Simulation summary

MgCo2S4 [Fd-3m] was studied in SCAN (remark: doubtful), where its hole conductivity effective mass (directional harmonic mean) equals 1.165 m₀.
Within DFT-r2SCAN, Cs4SnGeI12 [R-3m] is found to have a formation energy from the elements of -1.16 eV/atom.
Fe3NiAsP [Pmn21] was studied in DFT-PBEsol, where its mean atomic volume equals 11.3 A^3/atom.
Within r²SCAN+rVV10, the (001) facet of LaMnSi2 [Cmcm] (film 8.0 angstroms in thickness) (remark: doubtful: it includes the strain energy of another functional's geometry) is found to have an E_surf of 1.50 J m-2.
Within DFT-PBEsol, Pb substituting for Al in LaYAl2O6 [R32] (1 in 8) is found to have a substitution energy E_sub of 8.87 eV.
A neutral Hf-on-Mo antisite defect (Hf_Mo) in ordered Hf0.5Zr0.5Mo2 [F-43m] (24-atom cell, μ_i = μ_i(pure element)) was studied in MACE-MPA-0 (machine-learned potential), where its formation enthalpy equals 0.52 eV.
The (10-10) surface of PdNiSi [P-62m] (5.3 Å film) was studied in DFT-PBEsol, where its work function φ equals 4.77 eV.
A Ta-on-Ti substitution (Ta_Ti) (site 1 of 2) in TiSiC2 [P3m1] (1 in every 8 substituted) was studied in DFT-PBE (remark: doubtful), where its total magnetization of the cell equals 0.948 μB.